Simulation summary

[r2SCAN, harmonic] NaPd3Hg5 (P6/mmm), element: Na: square root of the one-axis MSD of sodium atoms at 298 K calculated with the r²SCAN functional = 0.328 angstrom